Calculated properties

[ωB97M-V/C-PCM//B3LYP-D4] the aqueous oxidation of the Ga-P bond of Ga(OH)2(H2O)-PH2 (a cluster model of GaP) by Cl2, 3 further explicit waters, etchant at 1 mol/L, multistep oxidation (remark: this method missed its lab check; the change with temperature is unreliable; rough, as its top isn't a saddle; the metal has fewer neighbors than in many solids, so may react far more easily than its film; the metal may hold too few waters; ωB97M-V's barriers on metals are below measured ones): log10 k (Eyring, per bond, k in s⁻¹, 80 °C, 1 M etchant) = 11.1
[r2SCAN+rVV10] tetragonal (P42/nmc) Hf0.5Zr0.5O2, clamped to the polar phase's (001) plane at -2% biaxial strain, in its own lowest orientation, one quasi-random Hf16Zr16O64 cell (remark: not checked against measurements): ε_∞ (mean) = 4.94
[HISS + transition-state theory with a kT/h prefactor] O vacancy near the amorphous HfO₂/amorphous Al₂O₃ interface, 0.1 Å into the amorphous Al2O3 from interface 1, total charge +1, reaction: H in the O vacancy → the vacancy + H on a nearby anion (remark: one path at one site in one model; not checked against measurements): log10 of the zero-point-energy-corrected forward reaction frequency in Hz (s⁻¹) at 125 °C = -19.7, log10 of the zero-point-energy-corrected forward reaction frequency in Hz (s⁻¹) at 400 °C = -6.2, decadic logarithm of the ZPVE-corrected rate constant of the reverse reaction in s⁻¹ at 125 °C = 10.4, decadic logarithm of the ZPVE-corrected rate constant of the reverse reaction in s⁻¹ at 400 °C = 11.7
[PBEsol + defect scattering theory] cubic rhodium aluminide (RhAl) [Pm3̄m], off-center O on the Al site (remark: not checked against measurements; may not be converged with the cell's size): dilute-limit defect resistivity per at.% = 35.1 μΩ cm per at.%
[ωB97M-V//r2SCAN+rVV10] HfO₂(1̄11) (monoclinic phase, bare surface), ligand transfer O* + TiF4 → O-TiF3* + F*, which hands F to a top Hf atom (originally bonded to 6 O), simulation cell with a 1.31 nm² cross-section parallel to the surface (remark: not checked against measurements): adsorption energy before reaction (negative if bound) = -3.08 eV, ΔE from the separated reactants to the product = -2.84 eV, minimum ΔE_rxn over the sites sampled (separated reactants → product) = -2.98 eV
[r2SCAN meta-GGA] amorphous In-Ga-Zn-O (In:Ga:Zn = 3:1:2), 36 In atoms, pristine structure from quench run 2 (remark: such values missed their lab check, which had only other elements; a learned potential made the glass): absolute indium-115 quadrupolar coupling C_Q averaged over all indium atoms = 193 MHz, mean indium-115 quadrupolar coupling magnitude C_Q for the 17 atoms with 5 oxygen nearest neighbours = 222 MHz, mean indium-115 quadrupolar coupling magnitude C_Q for the 18 atoms with 6 oxygen nearest neighbours = 165 MHz
[scalar-relativistic ωB97M-V] an isolated pair of neutral He and Ba atoms, lowest electronic state found, relative to the separate atoms (remark: not checked against measurements): interatomic potential energy U(r) at r = 3.75 Å = 0.052 eV, interatomic potential energy U(r) at r = 4 Å = 0.030 eV
[harmonic transition-state theory on RPBE//rev-vdW-DF2] the reaction SiH4* → SiH3* + H* on Mo(110) precovered with 7.1 F per nm², 1.12 nm² cell (remark: the layer rearranges into a higher form than its reference, and a lower one may exist; an adsorbed state may be short-lived): log10 of the reverse reaction rate per site in s⁻¹ at unit coverages and 300 °C = 10.2
[r2SCAN meta-GGA] trigonal silicon dioxide (SiO₂) [P3₁21], trigonal α-quartz lattice, 1D strain along the (112̄0) plane normal, transverse lattice vectors frozen: volumetric strain at a tensile strain of 34.5% = 34.5 %, volumetric strain at a tensile strain of 36% = 36.0 %
[ωB97M-V//ωB97X-D3(BJ)] gaseous GeMe3(OAc), name: (acetato)trimethylgermane (remark: not checked against measurements; the ion is at best metastable): adiabatic electron affinity (anion is a weakly bound complex of fragments) = -0.74 eV, vertical detachment energy (VDE) of the anion as a loosely bound fragment complex = 2.97 eV
[r2SCAN+rVV10] (100)-oriented freestanding β-Ga₂O₃ (C2/m) film 6 cation layers thick, 12.2 × 3.0 × 5.8 Å cell setting, -2% equibiaxial strain, adsorbate-free (remark: not checked against measurements): average bond length in cation layer 1 from the surface (averaged over both surfaces) = 1.907 angstrom, average bond length in cation layer 2 from the surface (averaged over both surfaces) = 1.917 angstrom, average bond length in cation layer 3 from the surface (averaged over both surfaces) = 1.921 angstrom
[r2SCAN+rVV10] Ge-doped polar orthorhombic Hf₀.₂₅Zr₀.₇₅O₂ (Pca2₁) with Ge on 6.25% of cation sites, zero pressure, one Zr₂₃Hf₇Ge₂O₆₄ SQS: V per cation = 33.65 Å³, average polar distortion amplitude per anion, measured from the fluorite positions = 0.236 angstrom